[r2SCAN+rVV10] polar orthorhombic (space group No. 29) HfO2 with La on 6.25% of cation sites, compensating V_O on 1.56% and uncompensated V_O on 1.56% of O sites, zero pressure, single Hf30La2O62 SQS realization, uniform (no nucleation or domain walls) switching via Pbcm with through-plane O displacement past the cations (remark: not checked against measurements; an electronic state is unsure): P_sp (half the switching charge along c) = 70.3 μC/cm²
[r2SCAN+rVV10] Ga-doped wurtzite ZnO with Ga on 4.17% of cation sites and charge-compensating vacancies on 2.08% of cation sites, zero stress, single Zn45Ga2O48 SQS, homogeneous polarization switching via the nonpolar h-BN-like phase: P_sp (half the switching charge along c) = 84.9 μC/cm², anion switching displacement relative to the cations (mean) = 1.240 Å, path-averaged effective charge of an anion = -2.00 e
[r2SCAN] wurtzite GaN with Gd on 33.3% of the cation sites, (0001) film at -1% biaxial strain, one quasi-random Ga32Gd16N48 cell, uniform polarization reversal through the layered hexagonal structure: P_sp (half the switching charge along c) = 112.2 μC/cm²
[LDA] magnesium-doped wurtzite ZnS (41.7% of cation sites), zero stress, single Zn28Mg20S48 SQS, homogeneous polarization switching via the nonpolar h-BN-like phase: P_sp (half the switching charge along c) = 61.9 μC/cm²
[r2SCAN] wurtzite Al0.75Sc0.25N with compensating vacancies on 2.08% of the cation sites and compensating vacancies on 2.08% of the N sites, stress-free, one quasi-random Al35Sc12N47 cell, uniform polarization reversal through the layered hexagonal structure: P_sp (half the switching charge along c) = 103.8 μC/cm²
[LDA] yttrium-doped wurtzite AlN (33.3% of cation sites), biaxially strained (-1%) (0001) film, single Al32Y16N48 SQS, coherent polarization reversal through the layered hexagonal phase: P_sp (half the switching charge along c) = 112.0 μC/cm²